First-principles data

Within DFT (r2SCAN), SrAg2AlS4 in I222 is found to have a bulk modulus of 58 GPa.
Within DFT (r2SCAN), orthorhombic Zn2Eu in Imma, no. 74 is found to have a bulk modulus of 47 GPa.
monoclinic Al3Pd2La2 in C2/m, no. 12 was studied in DFT (r2SCAN), where its bulk modulus equals 83 GPa.
monoclinic CaSb2F8 in C2/m, no. 12 was studied in r2SCAN+rVV10, where its bulk modulus equals 33 GPa.
Within DFT (r2SCAN), hexagonal Al3CuPd2Zr3 in P-62m, no. 189 is found to have a bulk modulus of 141 GPa.
Within DFT (r2SCAN), hexagonal Au2Pd3Ca in P6/mmm, no. 191 is found to have a bulk modulus of 121 GPa.
tetragonal Ir2SmGe2 in P4/nmm, no. 129 was studied in DFT (r2SCAN), where its bulk modulus equals 173 GPa.
Sc2V3O8 in P-1 was studied in r2SCAN+U, where its bulk modulus equals 188 GPa.
Within DFT (r2SCAN), hexagonal Zn2Ir3Sr in P6/mmm, no. 191 is found to have a bulk modulus of 160 GPa.
Within DFT (r2SCAN), orthorhombic Cu2BaGe2O7 in Pnma, no. 62 is found to have a bulk modulus of 83 GPa.
Nd3CuSnS7 in P63 was studied in DFT (r2SCAN), where its bulk modulus equals 57 GPa.
Within DFT (r2SCAN), Sc3CrMn8 in P1 is found to have a bulk modulus of 62 GPa.